DFT results

When the band of the torsion of OH bonded to Si (one mode per cell) at the reacting site after the step O-HfI3* + H → O-HfI2* + HI (earlier: HfI4 binds at O-H and loses I as HI) on hydroxylated (101) face of α-cristobalite SiO2 with 4.9 OH nm⁻² present as single silanols (1.6 nm² per periodic cell) is calculated with rev-vdW-DF2 (remark: such values missed their lab check in r2SCAN+rVV10; the product may have lower forms), the harmonic wavenumber is 427 cm-1.